Within r2SCAN meta-GGA, an In atom (bonded to 4 O; to 5 O without the defect; 2.74 Å from the defect) at an O vacancy (charge 0; the missing O was bonded to 2 In, 1 Ga and 1 Zn; nearest metals In at 1.8 Å, Zn at 1.9 Å, Ga at 2.2 Å, In at 2.7 Å and Zn at 3.2 Å) in amorphous InGaZnO4 (a-InGaZnO4) (remark: not checked against measurements; a learned potential made the glass; with the core hole its sign may differ) is found to have an initial-state contribution to the In 1s binding energy shift from the average over In atoms in the defect-free film of -0.08 eV and a change in the atom's initial-state In 1s binding energy on introducing the defect of 0.33 eV.

An In atom (bonded to 5 O; to 6 O without the defect; 2.83 Å from the defect) at an O vacancy holding two H (charge +2; as one H on metal and a hydroxyl; the missing O was bonded to 3 In and 1 Zn; nearest metals In at 1.9 Å, In at 2.3 Å, Zn at 2.6 Å, In at 2.8 Å and In at 3.4 Å) in amorphous multicomponent oxide with In, Ga and Zn cations in a mole ratio of 10:1:1 was studied in r2SCAN meta-GGA (remark: not checked against measurements; a learned potential made the glass; without the cell's charged background, about 0.2 eV higher per unit of positive charge; with the core hole its sign may differ), where its initial-state contribution to the In 1s binding energy shift from the average over In atoms in the defect-free film equals 0.07 eV and its change in the atom's initial-state In 1s binding energy on introducing the defect equals 0.23 eV.

Within r2SCAN meta-GGA, an In atom (with a share of the trapped electrons; neighbours O at 2.12, 2.16, 2.24, 2.46 and 2.51 Å; nearest metal In at 2.81 Å; 3.75 Å from the defect) at interstitial H (charge -1; as a hydroxyl; nearest metals Ga at 2.3 Å, In at 2.4 Å, In at 2.6 Å, Zn at 2.7 Å and In at 2.7 Å) in amorphous multicomponent oxide with In, Ga and Zn cations in a mole ratio of 4:1:1 (remark: not checked against measurements; a learned potential made the glass; metals trap two of the electrons, and in HSE06 such forms are almost never as stable as charge +1; without the cell's charged background, about 0.2 eV higher per unit of positive charge; with the core hole its sign may differ) is found to have an initial-state contribution to the In 1s binding energy shift from the average over In atoms in the defect-free film of 0.24 eV and a change in the atom's initial-state In 1s binding energy on introducing the defect of 0.46 eV.

An In atom (neighbours O at 2.06, 2.07, 2.13, 2.28 and 2.62 Å; nearest metal Zn at 3.10 Å; 2.89 Å from the defect) at interstitial H (charge +1; as a hydroxyl; nearest metals Zn at 2.4 Å, Zn at 2.5 Å, Zn at 2.7 Å, Ga at 2.9 Å and In at 2.9 Å) in amorphous multicomponent oxide with In, Ga and Zn cations in a mole ratio of 1:3:6 was studied in r2SCAN meta-GGA (remark: not checked against measurements; a learned potential made the glass; without the cell's charged background, about 0.2 eV higher per unit of positive charge; with the core hole its sign may differ), where its initial-state contribution to the In 1s binding energy shift from the average over In atoms in the defect-free film equals 0.79 eV and its change in the atom's initial-state In 1s binding energy on introducing the defect equals 0.51 eV.

An In atom (bonded to 6 O; to 5 O without the defect; 2.76 Å from the defect) at interstitial H (charge +1; as a hydroxyl; nearest metals In at 2.7 Å, In at 2.8 Å, In at 2.8 Å, In at 3.0 Å and In at 3.0 Å) in a-In-Ga-O (cation ratio In:Ga = 3:1) was studied in r2SCAN meta-GGA (remark: not checked against measurements; a learned potential made the glass; includes a lasting rearrangement of the glass; without the cell's charged background, about 0.2 eV higher per unit of positive charge; with the core hole its sign may differ), where its initial-state contribution to the In 1s binding energy shift from the average over In atoms in the defect-free film equals 0.30 eV and its change in the atom's initial-state In 1s binding energy on introducing the defect equals 0.36 eV.

An In atom (bonded to 5 O; 3.91 Å from the defect) at an O vacancy (charge +2; the missing O was bonded to 3 In; nearest metals In at 2.4 Å, In at 2.6 Å, In at 2.8 Å, In at 3.8 Å and In at 3.9 Å) in amorphous In2O3 was studied in r2SCAN meta-GGA (remark: not checked against measurements; a learned potential made the glass; without the cell's charged background, about 0.2 eV higher per unit of positive charge; with the core hole its sign may differ), where its initial-state contribution to the In 1s binding energy shift from the average over In atoms in the defect-free film equals 0.17 eV and its change in the atom's initial-state In 1s binding energy on introducing the defect equals 0.07 eV.

An In atom (bonded to 5 O; to 6 O without the defect; 2.38 Å from the defect) at an O vacancy (charge +2; the missing O was bonded to 3 In and 1 Zn; nearest metals Zn at 2.1 Å, In at 2.4 Å, In at 2.6 Å, In at 2.7 Å and Zn at 2.8 Å) in a-In-Zn-O (cation ratio In:Zn = 1:1) was studied in r2SCAN meta-GGA (remark: not checked against measurements; a learned potential made the glass; without the cell's charged background, about 0.2 eV higher per unit of positive charge; with the core hole its sign may differ), where its initial-state contribution to the In 1s binding energy shift from the average over In atoms in the defect-free film equals 0.16 eV and its change in the atom's initial-state In 1s binding energy on introducing the defect equals 0.05 eV.

An In atom (bonded to 5 O; 2.40 Å from the defect) at interstitial H (charge -1; as a hydroxyl; nearest metals Zn at 2.1 Å, In at 2.4 Å, Zn at 2.5 Å, Zn at 2.6 Å and Zn at 2.9 Å) in amorphous multicomponent oxide with In, Ga and Zn cations in a mole ratio of 5:1:6 was studied in r2SCAN meta-GGA (remark: not checked against measurements; a learned potential made the glass; the structure isn't a minimum in HSE06; it may ionize in a larger cell; metals trap two of the electrons, and in HSE06 such forms are almost never as stable as charge +1; includes a lasting rearrangement of the glass; without the cell's charged background, about 0.2 eV higher per unit of positive charge; with the core hole its sign may differ), where its initial-state contribution to the In 1s binding energy shift from the average over In atoms in the defect-free film equals -0.12 eV and its change in the atom's initial-state In 1s binding energy on introducing the defect equals 0.23 eV.

An In atom (bonded to 4 O; 3.37 Å from the defect) at interstitial H (charge -1; as H on metal; nearest metals In at 1.8 Å, Ga at 2.3 Å, Ga at 2.9 Å, In at 3.0 Å and Ga at 3.2 Å) in a-In-Ga-O (cation ratio In:Ga = 1:1) was studied in r2SCAN meta-GGA (remark: not checked against measurements; a learned potential made the glass; usually not the lowest form at this charge; without the cell's charged background, about 0.2 eV higher per unit of positive charge; with the core hole its sign may differ), where its initial-state contribution to the In 1s binding energy shift from the average over In atoms in the defect-free film equals -0.04 eV and its change in the atom's initial-state In 1s binding energy on introducing the defect equals -0.03 eV.

An In atom (bonded to 6 O; to 5 O without the defect; 3.27 Å from the defect) at interstitial H (charge -1; as H on metal; nearest metals Ga at 1.6 Å, Zn at 2.1 Å, In at 3.1 Å, Zn at 3.2 Å and In at 3.3 Å) in amorphous multicomponent oxide with In, Ga and Zn cations in a mole ratio of 3:1:2 was studied in r2SCAN meta-GGA (remark: not checked against measurements; a learned potential made the glass; usually not the lowest form at this charge; includes a lasting rearrangement of the glass; without the cell's charged background, about 0.2 eV higher per unit of positive charge; with the core hole its sign may differ), where its initial-state contribution to the In 1s binding energy shift from the average over In atoms in the defect-free film equals -0.13 eV and its change in the atom's initial-state In 1s binding energy on introducing the defect equals -0.23 eV.

An In atom (bonded to 5 O; 2.80 Å from the defect) at interstitial H (charge -1; as a hydroxyl; nearest metals Zn at 2.5 Å, Zn at 2.6 Å, In at 2.7 Å, In at 2.8 Å and Zn at 2.9 Å) in amorphous multicomponent oxide with In, Ga and Zn cations in a mole ratio of 1:1:4 was studied in r2SCAN meta-GGA (remark: not checked against measurements; a learned potential made the glass; it may ionize in a larger cell; metals trap two of the electrons, and in HSE06 such forms are almost never as stable as charge +1; without the cell's charged background, about 0.2 eV higher per unit of positive charge; with the core hole its sign may differ), where its initial-state contribution to the In 1s binding energy shift from the average over In atoms in the defect-free film equals -0.08 eV and its change in the atom's initial-state In 1s binding energy on introducing the defect equals 0.27 eV.

An In atom (bonded to 5 O and 1 H; to 6 O without the defect; 1.93 Å from the defect) at an O vacancy holding one H (charge -1; as H on metal; the missing O was bonded to 1 In and 2 Ga; nearest metals Ga at 2.0 Å, In at 2.1 Å, Ga at 2.2 Å, Ga at 2.6 Å and Ga at 3.4 Å) in amorphous multicomponent oxide with In, Ga and Zn cations in a mole ratio of 2:3:1 was studied in r2SCAN meta-GGA (remark: not checked against measurements; a learned potential made the glass; it may ionize in a larger cell; metals trap two of the electrons, and in HSE06 such forms are almost never as stable as charge +1; without the cell's charged background, about 0.2 eV higher per unit of positive charge; with the core hole its sign may differ), where its initial-state contribution to the In 1s binding energy shift from the average over In atoms in the defect-free film equals 0.25 eV and its change in the atom's initial-state In 1s binding energy on introducing the defect equals 0.21 eV.

Within r2SCAN meta-GGA, an In atom (neighbours O at 2.08, 2.13, 2.13, 2.14 and 2.16 Å; nearest metal Ga at 2.97 Å) in amorphous multicomponent oxide with In, Ga and Zn cations in a mole ratio of 1:3:2 (pristine structure from quench run 7) (remark: not checked against measurements; a learned potential made the glass) is found to have an initial-state contribution to the In 1s binding energy shift from the average over In atoms in the defect-free film of 0.15 eV.

An In atom (neighbours O at 2.11, 2.12, 2.13, 2.15 and 2.29 Å; nearest metal In at 3.18 Å) in amorphous multicomponent oxide with In, Ga and Zn cations in a mole ratio of 5:1:3 (pristine structure from quench run 4) was studied in r2SCAN meta-GGA (remark: not checked against measurements; a learned potential made the glass), where its initial-state contribution to the In 1s binding energy shift from the average over In atoms in the defect-free film equals 0.41 eV.

An In atom (bonded to 6 O; 3.81 Å from the defect) at an O vacancy holding two H (charge +2; as one H on metal and a hydroxyl; the missing O was bonded to 1 In, 1 Ga and 1 Zn; nearest metals Ga at 1.8 Å, Zn at 2.1 Å, In at 2.1 Å, Ga at 3.0 Å and Zn at 3.6 Å) in amorphous multicomponent oxide with In, Ga and Zn cations in a mole ratio of 2:1:1 was studied in r2SCAN meta-GGA (remark: not checked against measurements; a learned potential made the glass; includes a lasting rearrangement of the glass; without the cell's charged background, about 0.2 eV higher per unit of positive charge; with the core hole its sign may differ), where its initial-state contribution to the In 1s binding energy shift from the average over In atoms in the defect-free film equals -0.34 eV and its change in the atom's initial-state In 1s binding energy on introducing the defect equals 0.26 eV.

An In atom (bonded to 5 O; 2.62 Å from the defect) at an O vacancy (charge +2; the missing O was bonded to 3 In and 2 Zn; nearest metals Zn at 2.2 Å, In at 2.4 Å, In at 2.4 Å, Zn at 2.4 Å and In at 2.6 Å) in a-In-Zn-O (cation ratio In:Zn = 1:2) was studied in r2SCAN meta-GGA (remark: not checked against measurements; a learned potential made the glass; without the cell's charged background, about 0.2 eV higher per unit of positive charge; with the core hole its sign may differ), where its initial-state contribution to the In 1s binding energy shift from the average over In atoms in the defect-free film equals 0.53 eV and its change in the atom's initial-state In 1s binding energy on introducing the defect equals 0.30 eV.

Within r2SCAN meta-GGA, an In atom (with a share of the trapped electrons; neighbours O at 2.11, 2.12, 2.17 and 2.20 Å; nearest metal Zn at 2.60 Å; 2.17 Å from the defect) at an O vacancy holding one H (charge -1; as H on metal; the missing O was bonded to 1 In, 1 Ga and 2 Zn; nearest metals Zn at 1.6 Å, In at 2.0 Å, In at 2.2 Å, Zn at 2.3 Å and Ga at 3.0 Å) in amorphous multicomponent oxide with In, Ga and Zn cations in a mole ratio of 4:2:3 (remark: not checked against measurements; a learned potential made the glass; it may ionize in a larger cell; metals trap two of the electrons, and in HSE06 such forms are almost never as stable as charge +1; without the cell's charged background, about 0.2 eV higher per unit of positive charge; with the core hole its sign may differ) is found to have an initial-state contribution to the In 1s binding energy shift from the average over In atoms in the defect-free film of 0.47 eV and a change in the atom's initial-state In 1s binding energy on introducing the defect of 0.35 eV.

An In atom (bonded to 5 O; 2.81 Å from the defect) at interstitial H (charge +1; as a hydroxyl; nearest metals In at 2.6 Å, In at 2.8 Å, In at 2.9 Å, In at 3.0 Å and Ga at 3.1 Å) in amorphous multicomponent oxide with In, Ga and Zn cations in a mole ratio of 2:2:1 was studied in r2SCAN meta-GGA (remark: not checked against measurements; a learned potential made the glass; without the cell's charged background, about 0.2 eV higher per unit of positive charge; with the core hole its sign may differ), where its initial-state contribution to the In 1s binding energy shift from the average over In atoms in the defect-free film equals -0.17 eV and its change in the atom's initial-state In 1s binding energy on introducing the defect equals 0.17 eV.

An In atom (bonded to 6 O; 2.29 Å from the defect) at an O vacancy holding one H (charge -1; as H on metal; the missing O was bonded to 2 In and 2 Ga; nearest metals In at 2.0 Å, In at 2.3 Å, Ga at 2.3 Å, Ga at 2.3 Å and In at 2.9 Å) in amorphous multicomponent oxide with In, Ga and Zn cations in a mole ratio of 3:2:1 was studied in r2SCAN meta-GGA (remark: not checked against measurements; a learned potential made the glass; it may ionize in a larger cell; metals trap two of the electrons, and in HSE06 such forms are almost never as stable as charge +1; without the cell's charged background, about 0.2 eV higher per unit of positive charge; with the core hole its sign may differ), where its initial-state contribution to the In 1s binding energy shift from the average over In atoms in the defect-free film equals 0.53 eV and its change in the atom's initial-state In 1s binding energy on introducing the defect equals 0.38 eV.

Within r2SCAN meta-GGA, an In atom (bonded to 4 O; to 5 O without the defect; 2.68 Å from the defect) at an O vacancy (charge 0; the missing O was bonded to 4 In; nearest metals In at 2.1 Å, In at 2.2 Å, In at 2.6 Å, In at 2.7 Å and Zn at 3.3 Å) in a-In-Zn-O (cation ratio In:Zn = 5:1) (remark: not checked against measurements; a learned potential made the glass; the structure isn't a minimum in HSE06; with the core hole its sign may differ) is found to have an initial-state contribution to the In 1s binding energy shift from the average over In atoms in the defect-free film of 0.54 eV and a change in the atom's initial-state In 1s binding energy on introducing the defect of 0.14 eV.

An In atom (bonded to 5 O; to 6 O without the defect; 2.44 Å from the defect) at an O vacancy (charge 0; the missing O was bonded to 3 In and 1 Ga; nearest metals Ga at 1.6 Å, In at 1.9 Å, In at 2.4 Å, In at 2.4 Å and Ga at 3.5 Å) in amorphous In-Ga-Zn oxide (In:Ga:Zn = 2:1:2) was studied in r2SCAN meta-GGA (remark: not checked against measurements; a learned potential made the glass; with the core hole its sign may differ), where its initial-state contribution to the In 1s binding energy shift from the average over In atoms in the defect-free film equals -0.03 eV and its change in the atom's initial-state In 1s binding energy on introducing the defect equals 0.36 eV.

Within r2SCAN meta-GGA, an In atom (bonded to 5 O; 3.65 Å from the defect) at interstitial H (charge +1; as a hydroxyl; nearest metals Zn at 2.3 Å, In at 2.6 Å, In at 2.8 Å, Ga at 2.8 Å and Zn at 3.3 Å) in amorphous multicomponent oxide with In, Ga and Zn cations in a mole ratio of 1:1:2 (remark: not checked against measurements; a learned potential made the glass; without the cell's charged background, about 0.2 eV higher per unit of positive charge; with the core hole its sign may differ) is found to have an initial-state contribution to the In 1s binding energy shift from the average over In atoms in the defect-free film of 0.49 eV and a change in the atom's initial-state In 1s binding energy on introducing the defect of 0.09 eV.

Within r2SCAN meta-GGA, an In atom (bonded to 6 O; 3.20 Å from the defect) at an O vacancy (charge +2; the missing O was bonded to 3 In; nearest metals In at 2.2 Å, In at 2.4 Å, In at 2.6 Å, In at 3.2 Å and Zn at 3.3 Å) in a-In-Zn-O (cation ratio In:Zn = 2:1) (remark: not checked against measurements; a learned potential made the glass; without the cell's charged background, about 0.2 eV higher per unit of positive charge; with the core hole its sign may differ) is found to have an initial-state contribution to the In 1s binding energy shift from the average over In atoms in the defect-free film of 0.09 eV and a change in the atom's initial-state In 1s binding energy on introducing the defect of 0.10 eV.

An In atom (with a share of the trapped electrons; neighbours O at 2.10, 2.13, 2.14 and 2.22 Å; nearest metal In at 3.05 Å; 1.91 Å from the defect) at an O vacancy (charge 0; the missing O was bonded to 3 In; nearest metals In at 1.9 Å, In at 1.9 Å, In at 2.0 Å, Ga at 3.5 Å and In at 3.8 Å) in amorphous multicomponent oxide with In, Ga and Zn cations in a mole ratio of 3:1:1 was studied in r2SCAN meta-GGA (remark: not checked against measurements; a learned potential made the glass; with the core hole its sign may differ), where its initial-state contribution to the In 1s binding energy shift from the average over In atoms in the defect-free film equals 0.71 eV and its change in the atom's initial-state In 1s binding energy on introducing the defect equals 0.53 eV.